First-principles data

rock-salt VC, P atom occupying a C lattice site, 1 in 16 by r²SCAN -> unit-cell edge length a 4.196 Å, ⟨d_NN⟩ (dopant site, 6-fold coordination) 2.282 Å, ΔV/V (per-atom volumes) 3.482 %
rhombohedral V2CSi in R-3m by r²SCAN -> computed band gap 0.00 eV
cubic ordered Mg0.5Cd0.5In2S4 in F-43m by GGA-PBE -> hole eff. mass (directional harmonic avg.) 1.167 mₑ
Cs2SnI6 double perovskite, (111)-oriented surface, 20.9 Å film by LAK -> electron affinity (EA) 5.14 eV
rhombohedral BN, free-standing 2D crystal, 3 layers by rev-vdW-DF2 -> electron effective mass 0.50 mₑ
InGaPSb in Pm by SevenNet-0 (machine-learned potential) -> mean atomic volume 28.0 Å³ per atom
cubic ZrCo2 in Fd-3m, Al atom occupying a Co lattice site, 1 in 16 by GGA-PBEsol -> energy of substitution -0.56 eV
rhombohedral ordered Mg0.2Zn0.8S in R3m, (11-20)-oriented surface, 3.9 Å film by PET-OMat-S (machine-learned potential) -> surface formation energy 0.34 J/m2